(110)-oriented GaAs whose outermost Ga atoms each carry one OH and whose outermost As atoms each carry one H, surface O atom (bonded to Ga, and to Si of the adsorbate; level with the adsorbate-free surface's top heavy atom) beside the adsorbed product of the step O-H* + Si2Cl6 → O-Si(SiCl3)Cl2* + HCl (SiCl3 = trichlorosilyl), θ = 0.74 nm⁻²
functional: r2SCAN+rVV10
remark: the surface is metastable, as it has a lower form; the product may have lower forms
bonded O–Ga distance: 1.85 Å
oxygen–silicon bond distance to the adsorbate: 1.58 Å

amorphous InGaZnO4 with 6.9 OH per nm², surface O atom (bonded to Ga and In, and to Zr of the adsorbate; 0.5 Å below the adsorbate-free surface's top heavy atom) beside the adsorbed product of the step O-H* + O-Zr(C5H5)(NMe2)2* → (O)2Zr(C5H5)(NMe2)* + HNMe2 (earlier: ZrCp(NMe2)3 binds at O-H and loses NMe2 as HNMe2), coverage 0.86 per nm²
functional: r2SCAN+rVV10
remark: one small patch, and a learned potential made the glass; the surface is metastable, as it has a lower form; the product may have lower forms
bonded O–Ga distance: 1.92 Å
bonded O–In distance: 2.10 Å
oxygen–zirconium bond distance to the adsorbate: 2.08 Å